PBEsol ΔSCF on r²SCAN+rVV10 geometries run on clean (111) surface of Cu2O, Cl atom (in Cl3Hf; bonded to Hf, and to Cu of the surface; one of 2 alike) of the adsorbed product of the step HfCl4 → HfCl3* + Cl*, surface coverage 0.81 nm⁻² (remark: not checked against measurements; another termination may be more stable; the surface is metastable, as it has a lower form; the product may have lower forms; less sure, as electrons probably drifted into a level that the hole pulls down) finished: core-level Cl 2p3/2 binding-energy shift (relative to Cl bonded to Hf in gaseous HfCl4) = -1.94 eV
r²SCAN ΔSCF on r²SCAN+rVV10 geometries run on bare NiSi(010), in the setting Pnma, whose b is the shortest axis, Cl atom (bonded to Al, and to Si of the surface) of intact adsorbed AlMe2Cl, coverage 0.89 per nm² (remark: its lab check passed, but had no case like this; the thin slab distorts; the surface is metastable, as it has a lower form; at best metastable, as a reacted form is lower) finished: core-level Cl 2p3/2 binding energy (from the Fermi level, calibrated to one measured line) = 199.41 eV
optB88-vdW//r²SCAN+rVV10 run on bare copper(111), reaction Ru(tmm)(CO)3 → Ru(tmm)(CO)2* + CO* (Ru(tmm)(CO)3 = tricarbonyl(trimethylenemethane)ruthenium) at a full inhibitor layer of butanethiol (bound by BuSH → C4H9S* + ½ H2; 6.1 per nm²), less one molecule per cell,, 1.48 nm² supercell (remark: not checked against measurements; the inhibitors move aside, over an unknown barrier) finished: reaction energy (from the separated reactants to the adsorbed products) = 2.46 eV
DFT-r2SCAN run on amorphous indium gallium zinc oxide with an atomic ratio of In:Ga:Zn = 1:3:2, O atom (bonded to 1 In, 1 Ga and 2 Zn; 2.93 Å from the defect) at an O vacancy holding two H (charge +2; as one H on metal and a hydroxyl; the missing O was bonded to 1 Ga and 3 Zn; nearest metals Ga at 1.7 Å, Zn at 2.1 Å, Zn at 2.2 Å, Zn at 2.7 Å and Ga at 3.0 Å) (remark: not checked against measurements; a learned potential made the glass; includes a lasting rearrangement of the glass; without the cell's charged background, about 0.2 eV higher per unit of positive charge; with the core hole its sign may differ) finished: initial-state O 1s binding-energy shift (relative to its element's mean in the defect-free film) = 0.02 eV, initial-state O 1s binding-energy shift (relative to the same atom without the defect) = 0.20 eV